r2SCAN+rVV10 predicts that Ta$_{2}$PdSe$_{2}$S$_{4}$ (C2/m, monoclinic) has an unscreened Drude plasma energy of 1.92 eV, a lowest unscreened intraband plasma energy over electric-field directions of 0.32 eV, a lowest plasmon frequency of 21.58 eV, a solar absorptance α$_{s}$ (opaque) of 66 %, a luminous transmittance of a 10 nm thick film of 44 % and a hyperbolic bandwidth of 0.35 eV.
r2SCAN predicts that VNiPt$_{4}$ (C2/m, monoclinic) has an enthalpy of formation of -0.33 eV per atom.
r2SCAN predicts that La2Ir3AuAs4 (P-4m2) has a main component V$_{zz}$ of the EFG tensor at La of 2.52 ×10²¹ V/m², an asymmetry parameter η of the La EFG tensor of 0.49, a magnitude of the La quadrupole coupling constant of 12.6 MHz and a highest ν$_{NQR}$(La) of 2.62 MHz.
r2SCAN+U+rVV10 gives VRe2O9 (Cmc21) a shortest V–O bond length of 1.57 Å and a shortest Re–O bond length of 1.70 Å.